Calculated properties

Compound, Symmetry, Method, Atomic volume [Å³/atom]
cubic LiIn2, No. 216, r²SCAN, 25
tetragonal Ba2NbO3F2, No. 107, r²SCAN+rVV10, 16
monoclinic KLaSnSe4, No. 4, r²SCAN, 32
LuCo2Si2, I4/mmm, r²SCAN, 14
TiNiB, Cmcm, r²SCAN, 10
hexagonal Na3BaTl2, No. 191, PBEsol, 33
monoclinic KTaSiO5, No. 8, r²SCAN, 14
trigonal Cs2NiH6, No. 164, r²SCAN+rVV10, 16
cubic Zr4ON3, No. 221, r²SCAN, 12
trigonal ZrV2O6I2, No. 164, r²SCAN, 29
TiVMoB2, Pmc21, r²SCAN, 11
orthorhombic CeHf2O6, No. 29, r²SCAN, 12
monoclinic Mg4Ru3B5, No. 5, r²SCAN, 12
rhombohedral RuOs3Si4, No. 146, r²SCAN, 13
tetragonal cesium uranate, No. 139, r²SCAN, 21
rhombohedral Hg6(AsO4)(BO3), No. 146, r²SCAN, 18